1. low-density a-InGaZnO4 model with ρ = 5.53 g·cm⁻³, O atom (bonded to 2 Ga and 1 Zn at 1.83 to 2.06 Å), defect-free quenched configuration #8: r2SCAN with semicore states (remark: such values missed their lab check; a learned potential made the glass) quadrupole coupling C_Q of ¹⁷O 4.90 MHz